vacancy-ordered double perovskite Cs2I6Pt, p-type carriers / r2SCAN + SOC (remark: The undoped crystal's own electrons and holes change the coefficient by 10 μV/K or more up to 10¹⁹ per cm³ at 600 K and up to 10²⁰ at 900 K, and the second set's often at heavier doping and lower temperature too. Those values, of which some even have their sign reversed, hang on the gap, and on giving electrons and holes the same relaxation time. r2SCAN usually makes a gap too narrow. HSE06 gives these bands a gap of 1.04 eV) / thermopower S with 1e+18 carriers/cm³ at 600 K: -8 uV/K / thermopower S with 1e+19 carriers/cm³ at 600 K: 464 uV/K / thermopower S with 1e+20 carriers/cm³ at 600 K: 303 uV/K / thermopower S with 1e+21 carriers/cm³ at 600 K: 144 uV/K
AgHfInS4 (space group Imma), p-type carriers / r2SCAN + SOC (remark: The undoped crystal's own electrons and holes change the coefficient by 10 μV/K or more up to 10¹⁸ per cm³ at 900 K, and the second set's often at heavier doping and lower temperature too. Those values hang on the gap, and on giving electrons and holes the same relaxation time. r2SCAN usually makes a gap too narrow. HSE06 gives these bands a gap of 1.55 eV) / maximum PF/τ at 300 K: 23 ×10¹⁰ W/(m K² s) / maximum PF/τ at 600 K: 44 ×10¹⁰ W/(m K² s) / maximum PF/τ at 900 K: 56 ×10¹⁰ W/(m K² s)